Computed values

formula & symmetry & theory & volume [Å³/atom] \\
\hline
orthorhombic Ag1 Cl7 Ta1 & Imma, #74 & r2SCAN+rVV10 & 27.0 \\